| Crystal | Symmetry | Method | K0 [GPa] |
|---|---|---|---|
| ordered Cd₀.₈Hg₀.₂Se | No. 119 | PET-MAD-S 1.6 (machine-learned potential) | 48 |
| ordered Sn₀.₂Si₀.₈C | No. 156 | GFN1-xTB (tight binding) | 199 |